At the RPBE level, Mn1 Re1 S4 (P2/m) shows a calculated VBM–CBM gap of 0.00 eV.

According to r2SCAN, Ge1 O4 Si1 (C2) (using the SnSiO4 cell parameters) has a calculated VBM–CBM gap of 4.81 eV.

At the PBEsol0 level, Cs2 O12 Sr1 V4 (P4/mmm) shows a calculated VBM–CBM gap of 4.84 eV.

According to r²SCAN+D3(BJ)-ATM, H6 Li2 O10 S1 Se1 (P1) (under biaxial strain of +1.6% in the (010) plane) (remark: doubtful: this method may have relaxed the cell to another structure than the given one) has a calculated VBM–CBM gap of 4.81 eV.

At the GW (G₀W₀@PBE) level, O6 Pb2 Sn1 Ti1 (Fm-3m) shows a calculated VBM–CBM gap of 3.91 eV.

According to HSE06@PBE, Zn2GeSiN4 (Pc) (+1.5% biaxial strain in the (001) plane) has a calculated VBM–CBM gap of 3.95 eV.

According to PBEsol+D3(BJ), a sheet of In4TeSeS2 has a calculated VBM–CBM gap of 1.34 eV.

According to GW (G₀W₀@PBE), Al2 La1 O6 Y1 (R32) has a calculated VBM–CBM gap of 6.90 eV.

At the PW91 level, Co7 Pd6 Pt1 (P4/mmm) shows a calculated VBM–CBM gap of 0.00 eV.

At the PBEsol0 level, Ge13 Si1 (R3m) (under biaxial strain of -1.5% in the (10-10) plane) shows a calculated VBM–CBM gap of 1.27 eV.

At the LDA level, Fe2HfTiO6 (R3) (at 4.5 GPa) shows a calculated VBM–CBM gap of 0.66 eV.

At the HSE06@PBE level, Al2 B1 Ga1 N4 (P3m1) (at 12 GPa) shows a calculated VBM–CBM gap of 5.23 eV.

According to rSCAN, Co2 Hf1 Si2 (I4/mmm) (under biaxial strain of -3% in the (001) plane) has a calculated VBM–CBM gap of 0.00 eV.

At the PBE level, rhombohedral lithium metaniobate (R3c) (under biaxial strain of +1.5% in the (0001) plane) shows a calculated VBM–CBM gap of 3.48 eV. In the lab, LiNbO3 (R3c) shows an optical gap of 3.9 eV (single crystal, 298 K, approximate, absorption edge near 320 nm, undoped, unreduced).

According to LDA, Co2 Cu1 Ga1 O4 (C2/m) (under biaxial strain of +1.6% in the (100) plane) has a calculated VBM–CBM gap of 0.00 eV.

At the HSE06 level, Cu2 Ga1 In1 O4 (P-3m1) (at 9 GPa) shows a calculated VBM–CBM gap of 2.07 eV.